Computed values

At the HSE06 level, V_Te (q = 0) (3-fold site) in a sheet of Sb2 Te5 (35-site supercell, μ_Sb at the Sb-rich limit) (remark: doubtful: it includes the strain energy of another functional's geometry) shows a formation energy E_f of 0.97 eV.
According to HSE06, the (110) facet of Ir-Co-Al compound IrCo2Al (space group P4/mmm, no. 123) (slab thickness = 7.4 Å) (remark: doubtful: it includes the strain energy of another functional's geometry) has a surface energy γ of -0.19 J/m2.